Simulation summary

HSE run on orthorhombic Hf₃SeS₂ (space group Cmcm) finished: ΔEf = -1.40 eV atom⁻¹
r²SCAN run on rhombohedral CaHgSe₂ (space group R3̄m) finished: ΔEf = -1.12 eV atom⁻¹
GGA-PBEsol run on orthorhombic ordered Mg₀.₂Cd₀.₈Se₀.₂Te₀.₈ (space group Imm2) finished: ΔEf = -0.50 eV atom⁻¹
r²SCAN run on tetragonal germanium dioxide (space group I4̄) finished: ΔEf = -1.73 eV atom⁻¹ [experiment: GeO2 (phase not stated): formation enthalpy = -538 kJ/mol (298 K)]
r²SCAN+D3(BJ)-ATM run on NaIF6 (space group R-3) finished: ΔEf = -1.98 eV atom⁻¹
PET-MAD-S 1.6 (machine-learned potential) run on monoclinic Na₅H₃F₂ (space group C2/m) finished: ΔEf = -1.35 eV atom⁻¹
rVV10 run on tetragonal Hf₂Zr₃In (space group P4/mmm) finished: ΔEf = -0.07 eV atom⁻¹
GGA-PBEsol run on rhombohedral Ti₂Ag₂C (space group R3̄m) finished: ΔEf = -0.44 eV atom⁻¹
r²SCAN+D3(BJ) run on Na4H4TeS3 (space group Cm) finished: ΔEf = -0.62 eV atom⁻¹
GGA-PBEsol run on orthorhombic Sr₃ZnO₄ (space group Cmmm) finished: ΔEf = -2.33 eV atom⁻¹
LDA run on trigonal ordered Ga₀.₇₅Al₀.₂₅Sb₀.₂₅As₀.₇₅ (space group P3m1) (remark: doubtful: it includes the strain energy of another functional's geometry) finished: ΔEf = -0.27 eV atom⁻¹
r²SCAN-L run on tetragonal TaNi₄ (space group I4/m) finished: ΔEf = -0.23 eV atom⁻¹
r²SCAN run on orthorhombic HfMo₂N (space group Cmmm) finished: ΔEf = -0.49 eV atom⁻¹
GGA-PBEsol run on orthorhombic ordered Sr₀.₅Ca₀.₅Ag (space group Amm2) finished: ΔEf = -0.29 eV atom⁻¹
BEEF-vdW run on hexagonal Mg₂ScZn₆ (space group P6/mmm) finished: ΔEf = -0.18 eV atom⁻¹
SevenNet-l3i5+D3(BJ) (machine-learned potential) run on monoclinic RbLiCd₃O₄ (space group Cm) finished: ΔEf = -1.26 eV atom⁻¹
rVV10 run on cubic TiIrMgAl (space group F4̄3m) finished: ΔEf = -0.61 eV atom⁻¹
LDA run on tetragonal PbZn₂HgS₄ (space group I4̄2m) (remark: doubtful: it includes the strain energy of another functional's geometry) finished: ΔEf = -0.52 eV atom⁻¹
BEEF-vdW run on L12 Pt₃Ti finished: ΔEf = -0.81 eV atom⁻¹
r²SCAN run on tetragonal ScZrPd₆ (space group P4/mmm) finished: ΔEf = -0.89 eV atom⁻¹
SG4 run on Ge2BiAsTe5 (space group Cm) finished: ΔEf = -0.05 eV atom⁻¹
GGA-PBEsol run on tetragonal MnCo₅Pd₂ (space group I4/mmm) finished: ΔEf = 0.08 eV atom⁻¹
PET-OMAD-S (machine-learned potential) run on tetragonal Na₂HgS₂ (space group I4/mmm) finished: ΔEf = -0.77 eV atom⁻¹
r²SCAN+SOC run on orthorhombic Rb₂PbBrI₃ (space group Immm) finished: ΔEf = -1.44 eV atom⁻¹